- gaseous PhNO2⁻, doublet, anion of: nitrobenzene: ωB97X-D3(BJ) N-O bond length 1.275 Å, N-C bond length 1.388 Å, shortest C-C bond length 1.390 Å, longest C-C bond length 1.421 Å, shortest C-H bond length 1.091 Å, longest C-H bond length 1.096 Å